RbCrP2Se5S2 (C2) by r²SCAN+rVV10 shifted to the HSE06 gap -> refractive index n (λ → ∞) 2.45, electronic contribution to the dielectric constant 5.98, refractive index at 589 nm 2.66, birefringence in the long-wavelength limit 0.225, birefringence Δn at 589 nm 0.334, energy at which direct absorption first reaches 1 per micrometre 2.70 eV
AgCuHgSiS4 (I-4) by r²SCAN shifted to the HSE06 gap -> refractive index n (λ → ∞) 2.65, electronic contribution to the dielectric constant 7.02, refractive index at 589 nm 2.95, birefringence in the long-wavelength limit 0.096, birefringence Δn at 589 nm 0.203, energy at which direct absorption first reaches 1 per micrometre 1.49 eV
Cs3ScNp2Te6 (C2/m) by r²SCAN+rVV10 shifted to the HSE06 gap -> refractive index n (λ → ∞) 2.53, electronic contribution to the dielectric constant 6.39, refractive index at 589 nm 3.12, birefringence in the long-wavelength limit 0.275, birefringence Δn at 589 nm 0.919, energy at which direct absorption first reaches 1 per micrometre 1.82 eV
MnTi2O4 (I41/a) by r²SCAN+U shifted to the HSE06 gap -> refractive index n (λ → ∞) 2.17, electronic contribution to the dielectric constant 4.71, refractive index at 589 nm 2.43, birefringence in the long-wavelength limit 0.004, birefringence Δn at 589 nm 0.027, energy at which direct absorption first reaches 1 per micrometre 2.03 eV
ordered In0.125Ga0.875Sb (F-43m) by r²SCAN+rVV10 shifted to the HSE06 gap -> refractive index n (λ → ∞) 3.76, electronic contribution to the dielectric constant 14.1, refractive index at 589 nm 5.28, energy at which direct absorption first reaches 1 per micrometre 0.69 eV, calculated absorption threshold measured from the band-gap energy 0.07 eV, energy at which direct absorption first reaches 10 per micrometre 1.92 eV
Zn2PuBr8 (C2/m) by r²SCAN+rVV10 shifted to the HSE06 gap -> refractive index n (λ → ∞) 2.16, electronic contribution to the dielectric constant 4.68, refractive index at 589 nm 1.93, birefringence in the long-wavelength limit 0.208, birefringence Δn at 589 nm 0.391, energy at which direct absorption first reaches 1 per micrometre 1.14 eV
Tl3Zn2NiF9 (P-3m1) by r²SCAN+U shifted to the HSE06 gap -> refractive index n (λ → ∞) 1.83, electronic contribution to the dielectric constant 3.33, refractive index at 589 nm 1.86, birefringence in the long-wavelength limit 0.000, birefringence Δn at 589 nm 0.001, constringence 34
KTl2YBr6 (R3) by r²SCAN+rVV10 shifted to the HSE06 gap -> refractive index n (λ → ∞) 1.89, electronic contribution to the dielectric constant 3.57, refractive index at 589 nm 1.95, birefringence in the long-wavelength limit 0.039, birefringence Δn at 589 nm 0.045, constringence 22
NaLiHg2Cl6 (R-3) by r²SCAN+rVV10 shifted to the HSE06 gap -> refractive index n (λ → ∞) 1.87, electronic contribution to the dielectric constant 3.51, refractive index at 589 nm 1.92, birefringence in the long-wavelength limit 0.215, birefringence Δn at 589 nm 0.247, constringence 23
GdMoO4Cl (C2/m) by r²SCAN shifted to the HSE06 gap -> refractive index n (λ → ∞) 1.96, electronic contribution to the dielectric constant 3.84, refractive index at 589 nm 2.01, birefringence in the long-wavelength limit 0.118, birefringence Δn at 589 nm 0.130, constringence 28
La3MnGaSe7 (P63) by r²SCAN+rVV10 shifted to the HSE06 gap -> refractive index n (λ → ∞) 2.69, electronic contribution to the dielectric constant 7.22, refractive index at 589 nm 2.90, birefringence in the long-wavelength limit 0.001, birefringence Δn at 589 nm 0.014, constringence 9.0
C26H24N6O4 (P-1) by r²SCAN+rVV10 shifted to the HSE06 gap -> refractive index n (λ → ∞) 1.88, electronic contribution to the dielectric constant 3.54, refractive index at 589 nm 1.99, birefringence in the long-wavelength limit 0.650, birefringence Δn at 589 nm 0.856, energy at which direct absorption first reaches 1 per micrometre 3.10 eV